- vitreous SiO2, one HCl molecule, bottleneck geometry for a single cell: centre to nearest atom of the empty glass 2.51 Å, ring composition 9 Si and 9 O, shortest guest–glass separation H···O 1.70 Å: transition-state theory on r2SCAN+rVV10 (remark: not checked against measurements; a learned potential made the glass; uncertain by an order of magnitude or more; a real film may be far more permeable) decimal logarithm of the permeability P (mol m⁻¹ s⁻¹ Pa⁻¹) of that simulation cell in the dilute-gas limit at 200 °C -16.8, decimal logarithm of the permeability P (mol m⁻¹ s⁻¹ Pa⁻¹) of that simulation cell in the dilute-gas limit at 400 °C -16.2, decimal logarithm of the permeability P (mol m⁻¹ s⁻¹ Pa⁻¹) of that simulation cell in the dilute-gas limit at 900 °C -15.5